Calculated properties

Crystal & Symmetry & Case & Theory & Remark & Result \\
\hline
orthorhombic magnesium silicon nitride & - & iron-for-magnesium substitution & r2SCAN with HSE06 band edges & - & (+1/0) charge transition level above the VBM 2.08 eV; (+1/0) charge transition level below the CBM 3.46 eV; (0/-1) charge transition level above the VBM 4.32 eV; (0/-1) charge transition level below the CBM 1.22 eV \\
defect chalcopyrite zinc gallium telluride & - & vacancy on the zinc sublattice, in the growth that favours it most & r2SCAN+rVV10 with HSE06 band edges & - & formation energy ΔE_f with the Fermi level at the center of the bandgap 0.43 eV \\
chalcopyrite BeGeAs2 (001) surface & - & half a layer of As termination above BeGe & r2SCAN & - & As surface-atom displacement along the outward normal, referenced to the slab center 0.06 Å \\
intermetallic SrAu2Al3 (11-3) surface & C2/m, #12 & Au termination above Al & r2SCAN & - & vacuum work function 3.78 eV \\
potassium hexafluorohafnate (110) surface & Fm-3m, #225 & 2 F termination above K2HfF2, from the bulk band edges & HSE06 & - & valence band maximum below the vacuum level 10.44 eV \\
Y6Mg5Zn & Cmmm & (010) surface, ending in 2 Mg over 2 Y & r2SCAN & - & mean in-plane tensile surface stress 0.2 N/m \\
yttrium scandium oxide (YSc3O6) & P2_1/m, #11 & hydrogen interstitial defect & DD-RSH-CAM & - & (+1/-1) charge transition level above the VBM 4.40 eV; (+1/-1) charge transition level below the CBM 1.02 eV \\
sanmartinite (zinc tungstate) & - & interstitial zinc, in the growth that favours it most & r2SCAN with HSE06 band edges & further charges may be stable & defect formation energy of the +2 charge state for E_F at the valence band edge -4.49 eV; defect formation energy of the +1 charge state for E_F at the valence band edge -0.92 eV; defect formation energy of the 0 charge state for E_F at the valence band edge 3.22 eV \\
Li2Mg2(SO4)3 & Pbcn & Cu on Mg's site, in the growth that favours it most & r2SCAN with HSE06 band edges & - & formation energy ΔE_f with the Fermi level at the center of the bandgap 0.58 eV \\
Ag2BiSbSe4 & Imma & F on Se's site, site 8i at 0.24 0.25 0.0, in the growth that favours it most & r2SCAN with HSE06 band edges & further charges may be stable & formation energy ΔE_f with the Fermi level at the center of the bandgap 0.87 eV \\
MnZr2Se4 & C2/m & (001) surface, ending in Se over Zr & r2SCAN & - & surface energy σ 0.38 J m-2 \\
Na2Cu5Si4O14 (010) surface & P-1, #2 & Cu termination above CuO & r2SCAN & - & onset of empty surface states below the bulk CB edge 1.09 eV; mean in-plane tensile surface stress -0.7 N/m \\
Al2Sn(BO3)2F2 & I4_1/amd, #141 & magnesium-for-aluminum substitution & HSE06 & further charges may be stable & (0/-1) charge transition level above the VBM 0.62 eV; (0/-1) charge transition level below the CBM 4.71 eV \\
calcium hafnium oxide (Ca2Hf3O8) & C2/m, #12 & - & r2SCAN & - & E_coh with spin-orbit coupling 7.08 eV per atom \\
Ca2RhCuGa & Imm2 & (011) surface, ending in Cu over Ca & r2SCAN & - & vacuum work function 3.07 eV \\
cubic Laves phase YbIr2 & - & - & r2SCAN & - & magnetization M 0.00 μB per atom \\
calcium bismuth vanadium oxide (CaBi6V4O20) & P-1, #2 & hydrogen interstitial defect & r2SCAN with HSE06 band edges & - & (+1/0) charge transition level above the VBM 2.90 eV; (+1/0) charge transition level below the CBM 1.08 eV \\
cesium copper tin fluoride (Cs2Cu3SnF12) & R-3m, #166 & (0001)-oriented surface, Cs termination above 3 F, from the bulk band edges & r2SCAN & - & valence band maximum below the vacuum level 6.13 eV \\
MgGe2O5 & P-1, #2 & lithium-for-magnesium substitution & r2SCAN with HSE06 band edges & further charges may be stable & number of unpaired spins in charge state 0 1; number of unpaired spins in charge state -1 0.00 \\
L12 Pt3Zn (110) surface & - & 2 Pt termination above PtZn & r2SCAN & - & vacuum work function 4.93 eV \\
intermetallic La2PdGa7 (100) surface & P4mm, #99 & LaPdGa3 termination above LaGa4 & r2SCAN & - & vacuum work function 4.00 eV \\
calcite CaCO3 & R-3c & (10-14) surface, ending in O over CaCO, from the bulk band edges & HSE06 & - & electron affinity (EA) 0.32 eV \\
2H-aluminum nitride & - & hafnium–germanium defect pair (Hf_Al–Ge_Al) & r2SCAN & - & E_bind for Ge_Al^• + Hf_Al^• ⇌ (Ge_Al–Hf_Al)^•• (energy cost of separating the pair) -0.56 eV; E_bind for Ge_Al′ + Hf_Al^• ⇌ (Ge_Al–Hf_Al)^× (energy cost of separating the pair) 1.12 eV; E_bind for Ge_Al′ + Hf_Al^× ⇌ (Ge_Al–Hf_Al)′ (energy cost of separating the pair) 1.32 eV; E_bind for Ge_Al′ + Hf_Al′ ⇌ (Ge_Al–Hf_Al)′′ (energy cost of separating the pair) 1.39 eV \\
intermetallic Mg8ZnGa2 (010) surface & C2/m, #12 & Mg8ZnGa2 termination above Mg8ZnGa2 & r2SCAN & - & Ga surface-atom displacement along the outward normal, referenced to the slab center 0.06 Å; Zn surface-atom displacement along the outward normal, referenced to the slab center 0.01 Å \\
lanthanum titanium oxide (La2Ti4O11) & C2/c, #15 & (10-1)-oriented surface, O termination above O and La, from the bulk band edges & HSE06 & - & valence band maximum below the vacuum level 7.88 eV \\
GaRuSbO6 & P42nm & (100) surface, ending in O (out of 3 O) over 2 O (out of 3 O) and GaRuSb, from the bulk band edges & r2SCAN & - & electron affinity (EA) 5.23 eV \\
silver zinc gallium selenide (AgZn2GaSe4) & I-42m, #121 & - & r2SCAN & - & calculated energy gap 1.27 eV \\
Ba2Cd(HPO4)2(H2PO4)2 & P21/c & (001) surface, ending in O (out of BaO) over 2 H, from the bulk band edges & HSE06 & - & valence band maximum below the vacuum level 9.32 eV \\
akimotoite (magnesium metasilicate) & - & ytterbium-for-magnesium substitution & HSE06 & further charges may be stable & (+1/0) charge transition level above the VBM 5.04 eV; (+1/0) charge transition level below the CBM 3.10 eV \\
Zn2Ge2AsP3 & C2 & (11-1) surface, ending in ZnGeAsP over ZnGeP2, from the bulk band edges & r2SCAN & - & valence band maximum below the vacuum level 5.36 eV \\
Cu2Ga2Te3S & C2, #5 & fluorine-for-sulfur substitution & HSE06 & - & (+1/-1) charge transition level above the VBM 0.71 eV; (+1/-1) charge transition level below the CBM 0.77 eV \\
orthorhombic barium orthosilicate (001) surface & Pnma, #62 & Ba termination above 2 O, from the bulk band edges & HSE06 & - & valence band maximum below the vacuum level 5.04 eV \\